r2SCAN with HSE06 band edges predicts that Au on InGaAs2(001) (remark: this method failed a lab check: a barrier's change between two contacts on one III–V crystal; this method failed a lab check: a barrier's change between two nitrides or other such compounds on Si or Ge) has a barrier height Φ_Bn of 0.137 eV and a barrier height Φ_Bp of 0.382 eV.
r2SCAN+rVV10 with HSE06 band edges predicts that the cubic Pt(100)/tetragonal WO3(001) contact (remark: this method failed a lab check: a barrier's change between two metals on one substrate) has a barrier height Φ_Bn of -0.295 eV and a barrier height Φ_Bp of 1.96 eV.
r2SCAN+rVV10 with HSE06 band edges gives the cubic Rh2P(100)/cubic CaO(100) contact (remark: this method failed a lab check: a barrier's change between two metals on one substrate) a barrier height Φ_Bn of 2.36 eV and a barrier height Φ_Bp of 2.96 eV.
r2SCAN+rVV10 with HSE06 band edges gives the hexagonal YGa2(10-11)/orthorhombic KNbO3(010) contact (remark: this method failed a lab check: a barrier's change between two metals on one substrate) a barrier height Φ_Bn of -0.195 eV and a barrier height Φ_Bp of 3.49 eV.
r2SCAN+rVV10 with HSE06 band edges gives the cubic ThRh3(100)/cubic BaO(100) contact (remark: this method failed a lab check: a barrier's change between two metals on one substrate) a barrier height Φ_Bn of 0.108 eV and a barrier height Φ_Bp of 3.12 eV.
r2SCAN+rVV10 with HSE06 band edges gives the orthorhombic Cr3C(010)/hexagonal AlN(10-10) contact (remark: this method failed a lab check: a barrier's change between two metals on one substrate) a barrier height Φ_Bn of 2.47 eV and a barrier height Φ_Bp of 3.17 eV.
r2SCAN+rVV10 with HSE06 band edges predicts that P63/mmc Zr(10-10) on Fm-3m CaO(100) (remark: this method failed a lab check: a barrier's change between two metals on one substrate) has a barrier height Φ_Bn of 0.925 eV and a barrier height Φ_Bp of 4.39 eV.
r2SCAN+rVV10 with HSE06 band edges gives the cubic ScRh3(100)/cubic BaO(100) contact, fit 2 (remark: this method failed a lab check: a barrier's change between two metals on one substrate) a barrier height Φ_Bn of 1.50 eV and a barrier height Φ_Bp of 1.73 eV.
r2SCAN+rVV10 with HSE06 band edges predicts that the Ir(001)–YOF(0001) interface has a barrier height Φ_Bn of 4.13 eV.
r2SCAN+rVV10 with HSE06 band edges gives the cubic Ag(111)/cubic CaF2(111) contact (remark: this method failed a lab check: a barrier's change between two metals on one substrate) a barrier height Φ_Bn of 3.64 eV and a barrier height Φ_Bp of 5.85 eV.
r2SCAN with HSE06 band edges predicts that Si(001) covered by NiSi has a barrier height Φ_Bn of 0.573 eV and a barrier height Φ_Bp of 0.546 eV. In the lab, NiSi on Si shows a Schottky barrier for electrons of 0.65 eV (n-type Si, approximate value) and a Schottky barrier for holes of 0.4 eV (p-type Si, optical barrier).
r2SCAN+rVV10 with HSE06 band edges gives the tetragonal In(001)/orthorhombic Cu2CdSiSe4(010) contact (remark: this method failed a lab check: a barrier's change between two metals on one substrate) a barrier height Φ_Bn of 0.321 eV and a barrier height Φ_Bp of 1.25 eV.
r2SCAN with HSE06 band edges gives CdSe(10-10) covered by Ho (remark: this method failed a lab check: a barrier's change between two contacts on one III–V crystal; this method failed a lab check: a barrier's change between two nitrides or other such compounds on Si or Ge; 4f levels left out) a barrier height Φ_Bn of -0.503 eV and a barrier height Φ_Bp of 1.92 eV.
r2SCAN+rVV10 with HSE06 band edges predicts that Fm-3m PrH2(111) on C2/c Lu2SiO5(10-1) (remark: this method failed a lab check: a barrier's change between two metals on one substrate; 4f levels left out) has a barrier height Φ_Bn of 1.17 eV and a barrier height Φ_Bp of 5.35 eV.
r2SCAN with HSE06 band edges gives NiSi on ZnS(110) (remark: this method failed a lab check: a barrier's change between two contacts on one III–V crystal; this method failed a lab check: a barrier's change between two nitrides or other such compounds on Si or Ge) a barrier height Φ_Bn of 1.55 eV and a barrier height Φ_Bp of 1.81 eV.
r2SCAN+rVV10 with HSE06 band edges gives Sc(0001)/monolayer antimonene (remark: the sheet didn't stay whole; this method failed a lab check: a barrier's change between two contacts, against spectra) a barrier height Φ_Bn of 1.07 eV and a barrier height Φ_Bp of 0.403 eV.
r2SCAN+rVV10 with HSE06 band edges predicts that P63/mmc Ti(10-10) on P21/c ZrO2(110) (remark: this method failed a lab check: a barrier's change between two metals on one substrate) has a barrier height Φ_Bn of 1.18 eV and a barrier height Φ_Bp of 4.02 eV.
r2SCAN+rVV10 with HSE06 band edges predicts that Al(111)/monolayer TiS3 (remark: the sheet didn't stay whole; this method failed a lab check: a barrier's change between two contacts, against spectra) has a barrier height Φ_Bn of 0.167 eV and a barrier height Φ_Bp of 0.948 eV.
r2SCAN with HSE06 band edges predicts that Si(110) covered by LaGe has a barrier height Φ_Bn of 0.465 eV and a barrier height Φ_Bp of 0.654 eV.
r2SCAN with HSE06 band edges predicts that BeTe(110) covered by TaC (remark: this method failed a lab check: a barrier's change between two contacts on one III–V crystal; this method failed a lab check: a barrier's change between two nitrides or other such compounds on Si or Ge) has a barrier height Φ_Bn of 1.70 eV and a barrier height Φ_Bp of 0.706 eV.
r2SCAN+rVV10 with HSE06 band edges predicts that Sc(0001)/monolayer GaTe (remark: the sheet didn't stay whole; this method failed a lab check: a barrier's change between two contacts, against spectra) has a barrier height Φ_Bn of 0.886 eV and a barrier height Φ_Bp of 1.24 eV.
r2SCAN with HSE06 band edges predicts that AlGaSb2(001) covered by Tl (remark: this method failed a lab check: a barrier's change between two contacts on one III–V crystal; this method failed a lab check: a barrier's change between two nitrides or other such compounds on Si or Ge) has a barrier height Φ_Bn of 0.653 eV and a barrier height Φ_Bp of 0.195 eV.
r2SCAN+rVV10 with HSE06 band edges predicts that Pm-3m HoRh(110) on Fm-3m Rb2O(110), fit 2 (remark: this method failed a lab check: a barrier's change between two metals on one substrate; 4f levels left out) has a barrier height Φ_Bn of 0.208 eV and a barrier height Φ_Bp of 2.54 eV.
r2SCAN+rVV10 with HSE06 band edges predicts that Fm-3m Pt(100) on Fd-3m MgAl2O4(100), fit 4 (remark: this method failed a lab check: a barrier's change between two metals on one substrate) has a barrier height Φ_Bn of 3.90 eV and a barrier height Φ_Bp of 3.37 eV.
r2SCAN with hybrid band edges predicts that amorphous PTaO5 on GaN (remark: a learned potential made the glass; this method failed a lab check: barrier for electrons) has a conduction-edge offset (barrier for electrons) of 2.15 eV.
r2SCAN+rVV10 with HSE06 band edges gives the cubic Ag(111)/rhombohedral Ga2O3(0001) contact (remark: this method failed a lab check: a barrier's change between two metals on one substrate) a barrier height Φ_Bn of 1.75 eV and a barrier height Φ_Bp of 2.88 eV.
r2SCAN+rVV10 with HSE06 band edges predicts that the hexagonal Ti(10-11)/orthorhombic YAlO3(001) contact (remark: this method failed a lab check: a barrier's change between two metals on one substrate) has a barrier height Φ_Bn of 2.73 eV and a barrier height Φ_Bp of 4.62 eV.
r2SCAN+rVV10 with HSE06 band edges gives the cubic LaZn(110)/cubic BAs(110) contact (remark: this method failed a lab check: a barrier's change between two metals on one substrate) a barrier height Φ_Bn of 1.38 eV and a barrier height Φ_Bp of 0.371 eV.
r2SCAN+rVV10 with HSE06 band edges predicts that the Pt(001)–Sr-terminated SrZrO3(101) interface has a barrier height Φ_Bn of 2.33 eV.
r2SCAN+rVV10 with HSE06 band edges predicts that the cubic LuPd(100)/cubic CaO(100) contact (remark: this method failed a lab check: a barrier's change between two metals on one substrate) has a barrier height Φ_Bn of 0.114 eV and a barrier height Φ_Bp of 5.20 eV.
r2SCAN+rVV10 with HSE06 band edges gives the orthorhombic CuSe2(010)/cubic ZnS(100) contact (remark: this method failed a lab check: a barrier's change between two metals on one substrate) a barrier height Φ_Bn of 2.87 eV and a barrier height Φ_Bp of 0.536 eV.
r2SCAN with hybrid band edges predicts that a-GeSiO4 in contact with GaN (remark: a learned potential made the glass; this method failed a lab check: barrier for electrons) has a conduction-edge offset (barrier for electrons) of 2.08 eV.